Simulation summary

An O atom (of a hydroxyl; neighbours Zn at 2.00 Å (which has 5 O), Ga at 2.05 Å (6 O), In at 2.25 Å (6 O); H at 0.975 Å; 0.97 Å from the defect) at interstitial H (charge -1; as a hydroxyl; nearest metals Zn at 2.5 Å, Ga at 2.8 Å, In at 2.9 Å, Zn at 3.0 Å and Ga at 3.1 Å) in amorphous InGaZnO4 (cooled at 270 K/ps) was studied in r2SCAN (remark: not checked against measurements; a learned potential made the glass; metals trap two of the electrons, and in HSE06 such forms are almost never as stable as charge +1; includes a lasting rearrangement of the glass; without the cell's charged background, about 0.2 eV higher per unit of positive charge; with the core hole its sign may differ), where its initial-state O 1s core-level binding energy shift relative to the O average in the defect-free film equals 0.59 eV and its initial-state O 1s core-level shift (CLS) from the same atom's binding energy in the pristine structure equals 1.22 eV.
Within r2SCAN, an O atom (bonded to 1 In, 1 Ga and 1 Zn; 3.54 Å from the defect) at interstitial H (charge +1; as a hydroxyl; nearest metals Zn at 2.4 Å, In at 2.6 Å, In at 2.7 Å, Zn at 2.8 Å and Ga at 2.9 Å) in amorphous indium gallium zinc oxide with an atomic ratio of In:Ga:Zn = 2:2:1 (remark: not checked against measurements; a learned potential made the glass; without the cell's charged background, about 0.2 eV higher per unit of positive charge; with the core hole its sign may differ) is found to have an initial-state O 1s core-level binding energy shift relative to the O average in the defect-free film of 0.20 eV and an initial-state O 1s core-level shift (CLS) from the same atom's binding energy in the pristine structure of -0.12 eV.
An O atom (bonded to 2 In, 1 Ga and 1 Zn; 3.10 Å from the defect) at interstitial H (charge +1; as a hydroxyl; nearest metals In at 2.5 Å, Zn at 2.5 Å, In at 2.7 Å, In at 2.7 Å and Zn at 2.7 Å) in amorphous indium gallium zinc oxide with an atomic ratio of In:Ga:Zn = 1:1:2 was studied in r2SCAN (remark: not checked against measurements; a learned potential made the glass; without the cell's charged background, about 0.2 eV higher per unit of positive charge; with the core hole its sign may differ), where its initial-state O 1s core-level binding energy shift relative to the O average in the defect-free film equals 0.17 eV and its initial-state O 1s core-level shift (CLS) from the same atom's binding energy in the pristine structure equals 0.04 eV.
An O atom (bonded to 2 In and 1 Zn; to 3 In and 1 Zn without the defect; 3.95 Å from the defect) at interstitial H (charge -1; as a hydroxyl; nearest metals Zn at 2.5 Å, Zn at 2.5 Å, Zn at 2.7 Å, In at 2.9 Å and Zn at 3.1 Å) in amorphous In-Zn-O with In:Zn = 1:2 was studied in r2SCAN (remark: not checked against measurements; a learned potential made the glass; it may ionize in a larger cell; metals trap two of the electrons, and in HSE06 such forms are almost never as stable as charge +1; includes a lasting rearrangement of the glass; without the cell's charged background, about 0.2 eV higher per unit of positive charge; with the core hole its sign may differ), where its initial-state O 1s core-level binding energy shift relative to the O average in the defect-free film equals -0.43 eV and its initial-state O 1s core-level shift (CLS) from the same atom's binding energy in the pristine structure equals -0.54 eV.